First-principles data

SeS₂ in C2 | PBE+D3(BJ) (remark: doubtful: the cell and its end members may not have kept one structure) | ΔE_mix vs. P3221 Se and P3221 S: 23.19 meV per atom
Se₂S in C2 | PET-OMAD-S+D3(BJ) (machine-learned potential) (remark: doubtful: the cell and its end members may not have kept one structure) | ΔE_mix vs. P3221 Se and P3221 S: 24.69 meV per atom